Formula & Symmetry & Theory & Formation energy [eV/atom] \\
\hline
Ba₄CaMg & P4/mmm & r2SCAN meta-GGA & -0.01 \\
Sc₂PuS₄ & Cmcm & r2SCAN meta-GGA & -2.21 \\
MnBC5O5Cl2 & Fdd2 & r2SCAN+U+rVV10 & -0.69 \\
Cs4K3BaCl8 & R-3m & r2SCAN+rVV10 & -2.24 \\